formula  space group  system  method  result
Sn3Ir4MgSr2  P-4m2  Al(Sn) center (5-fold site), 16.7% Al doping  OFR2  density of electronic states g(E) within roughly 0.4 eV on either side of the Fermi level 0.401 states/eV per atom
Al3Ir2Ca2  C2/m  neutral V(Ca) center, periodic cell with 28 atoms  optB88-vdW  density of electronic states g(E) within roughly 0.4 eV on either side of the Fermi level 0.482 states/eV per atom
NiPtBi2O8  P2/m  Sb substituting for Bi, 1 in 4  DFT (LDA)  density of electronic states g(E) within roughly 0.4 eV on either side of the Fermi level 0.366 states/eV per atom; spin polarization ratio near the Fermi energy -25.13 %; net spin magnetization integrated over the cell 3.354 Bohr magnetons; largest single-site spin moment (m_max) 1.283 Bohr magnetons
δ-WN  P-6m2  Ru substituting for W, 1 in 18  DFT-PBEsol  density of electronic states g(E) within roughly 0.4 eV on either side of the Fermi level 0.445 states/eV per atom